Task: estimate the r2SCAN result for rhombohedral In3Ga4P6As in R3m.
Answer: calculated Eg 1.1 eV

Task: estimate the HSE06 result for Nb2RhCu3Al2 in P3m1 (on the lattice of Hf2RhCu3Al2).
Answer: calculated Eg 0.0 eV

Q: What does HSE06 give for tetragonal LaAuAg in I4mm?
A: The calculated Eg is 0.0 eV.

Task: estimate the GAM result for orthorhombic In4AlN4Sb in Imm2.
Answer: calculated Eg 0.0 eV